Computed values

hydroxylated monoclinic ZrO2(-111) surface (4.5 bridging OH/nm²), N atom (in C6H4N3; bonded to N and C; accepting an H bond from O) of reacted benzotriazole (split into C6H4N3 (on Zr) and H (on O)), coverage 0.75 per nm²; r2SCAN ΔSCF on r2SCAN+rVV10 geometries (remark: its lab check passed, but had no case like this; other products may be lower); N 1s binding energy (referenced to the vacuum level of the adsorbate-free surface, calibrated to one measured line) 404.08 eV
substitutional N at the O site in a-InGaZnO with In:Ga:Zn = 3:2:1; HISS (remark: a learned potential made the glass; not checked against measurements, and a related check on crystals missed; a single hole may be bound too weakly); standard deviation over sites of the Fermi level at which charge states +1 and 0 have equal formation energy 0.39 eV; standard deviation over sites of the Fermi level at which charge states 0 and -1 have equal formation energy 0.34 eV; SD over sites of the (+1/0) CTL above the VBM 0.37 eV; SD over sites of the (0/-1) CTL above the VBM 0.37 eV
non-crystalline InGaZnO4, In atom (with a share of the trapped electrons; neighbours O at 2.06, 2.33, 2.33 and 2.45 Å; nearest metal Zn at 2.68 Å; 4.58 Å from the defect) at interstitial H (charge -1; as a hydroxyl; nearest metals Zn at 2.1 Å, Ga at 2.4 Å, In at 2.5 Å, Zn at 2.6 Å and Zn at 2.7 Å); r2SCAN ΔSCF (remark: not checked against measurements; a learned potential made the glass; metals trap two of the electrons, and in HSE06 such forms are almost never as stable as charge +1; includes a lasting rearrangement of the glass; without the cell's charged background, about 0.2 eV higher per unit of positive charge); In 3d BE shift vs. mean In BE of the defect-free film -0.45 eV
a-InGaZnO (In:Ga:Zn = 5:1:6), In atom (bonded to 6 O; to 7 O without the defect; 2.90 Å from the defect) at interstitial H (charge +1; as a hydroxyl; nearest metals Zn at 2.2 Å, Zn at 2.3 Å, Zn at 2.4 Å, In at 2.8 Å and In at 2.9 Å); r²SCAN (remark: such values missed their lab check, which had only other elements; a learned potential made the glass); ¹¹⁵In NMR quadrupolar coupling parameter C_Q -286 MHz; quadrupolar asymmetry parameter ηQ 0.70
reaction W(N(CH3)2)2* + H* → W(N(CH3)2)* + HN(CH3)2* on W(110); optB88-vdW//rev-vdW-DF2 (remark: the same calculation in rev-vdW-DF2 missed its lab check; no saddle was found on the path); barrier along the proposed path, relative to the separately adsorbed reactants 2.07 eV
F adsorbed on clean Cu(111), coverage 18.2 nm⁻², 0.66 nm² cell; RPBE//r2SCAN+rVV10 (remark: a rebuilt layer, which a real surface needn't reach; r2SCAN+rVV10 missed its lab check on level shifts); Φ 6.38 eV; Φ(modified) − Φ(unmodified) 1.72 eV
the reaction AlH(CH3)2* + RuF5* → AlH(CH3)2F* + RuF4* on Al-terminated RuAl(100); rev-vdW-DF2 (remark: this method missed its lab check); ΔE‡ from the separately adsorbed reactants 0.55 eV
non-polar orthorhombic (Pbcn) HfO2 with Zr on 50% of the cation sites, with the dopants filling adjacent cation planes in turn, normal to the polar phase's a axis, stress-free, Hf16Zr16O64 cell; GGA-PBEsol; minimum pseudocubic lattice parameter 4.944 Å; second-longest pseudocubic lattice parameter 5.199 Å; largest of the three pseudocubic cell lengths 5.699 Å